Simulation summary

| formula | space group | case | functional | remark | result |
|---|---|---|---|---|---|
| one Cr atom on a free-standing 1H-MoSe₂ sheet with an O impurity on one Se site of the upper surface | - | - | HSE06+rVV10 on r2SCAN+rVV10 geometries | not checked against measurements; assumes that the spin changes freely | Eb(top→bottom) through the sheet, referenced to the landing site 2.24 eV; penetration barrier from below, relative to the landing site 2.03 eV |
| amorphous SiO₂ (OH/Si = 1/6, modeled as Si₃₆O₇₅H₆) | - | reaction Si-OH + H2 → Si-H + H2O of one molecule with one Si-OH bond, at one 1.62 Å bond picked as typical, with the attacked Si bonded to 4 O, and the leaving O to 1 H and 1 Si at an angle of 124° to the bond, with the molecule beside it, before it reacts | r2SCAN+rVV10 | the glass is a bond-switching model | Si(attacked)–O(leaving) distance 1.62 Å; interatomic distance from the attacked Si center to the attacking H of the reacting molecule 4.06 Å; distance between the attacking H of the molecule and the transferred H 0.74 Å; O(leaving)–H(transferred) distance 2.36 Å |
| distorted, bare (100) slab of cubic TaN | - | surface Ta atom (bonded to 5 N, and to S of the adsorbate; 0.6 Å below the adsorbate-free surface's top heavy atom) beside reacted SF6 (split into F2S (on Ta) and 4 × F (on Ta)), coverage 0.65 per nm² | RPBE ΔSCF on r2SCAN+rVV10 geometries | its lab check passed, but had no case like this; the thin slab distorts; the surface is metastable, as it has a lower form; the slab is probably too thin, so it may be 0.4 eV off; its calibration, in a metal, may not carry over; other products may be lower | Ta 4f7/2 BE (vs. EF, one-point calibration to experiment) 23.55 eV |
| C | Fd-3m | vacancy of C next to interstitial H, charge -2, spin 1/2, about Cs symmetry, nucleus: C with 4 C at 1.48 to 1.55 Å, 1.48 Å from the atom with the most spin, mean of 2 alike, the lower in isotropic coupling's size of 2 such | r2SCAN on HSE06 geometries | - | site spin magnetisation (Voronoi-cell integration) -0.006 electrons |
| Mo(CH₃)I₃* + H* → MoI₃* + CH₄* on Mo(110) | - | - | harmonic transition-state theory on RPBE//rev-vdW-DF2 | a bond is so stretched that an adsorbate may be little more than its pieces; the path may rise further; only an estimate, as no saddle converged | log10 of the reverse rate coefficient in s⁻¹ per surface site at 300 °C, for unit coverages of the reacting species 2.2 |
| the gas-phase dissociative electron attachment e⁻ + RuO3F2 → RuO2F2 + O⁻ | - | - | ωB97M-V//ωB97X-D3(BJ) | not checked against measurements; unsure, as CCSD(T) disagrees; spin-contaminated | thermodynamic threshold energy at 0 K -0.03 eV |
| amorphous InGaZnO4 of low density (4.75 g/cm³) | - | O atom (of a hydroxyl; neighbours Ga at 1.88 Å (which has 4 O), In at 2.14 Å (5 O); H at 1.002 Å; 1.0 Å from the defect) at interstitial H (charge -1; as a hydroxyl; nearest metals Ga at 2.4 Å, Zn at 2.7 Å, In at 2.7 Å, In at 2.9 Å and Ga at 2.9 Å) | LAK ΔSCF on r2SCAN geometries | a learned potential made the glass; it may ionize in a larger cell; metals trap two of the electrons, and in HSE06 such forms are almost never as stable as charge +1; without the cell's charged background, about 0.2 eV higher per unit of positive charge | O 1s XPS binding energy shift vs. the mean over O atoms in the defect-free film 0.76 eV |
| hydroxylated α-cristobalite SiO₂(101) with 4.9 single silanols per nm² | - | reaction O-H* + Si(OEt)4 → O-Si(OEt)3* + EtOH (first ligand exchange), 1.63 nm² cell | transition-state theory on rev-vdW-DF2//r2SCAN+rVV10 | r2SCAN+rVV10 missed its lab check on barriers | log10 of the rate constant in s⁻¹ from the adsorbed state at 100 °C -3.4; log10 of the rate constant in s⁻¹ from the adsorbed state at 200 °C -0.1; log10 of the rate constant in s⁻¹ from the adsorbed state at 300 °C 2.1; log10 of the rate constant in s⁻¹ from the adsorbed state at 400 °C 3.6 |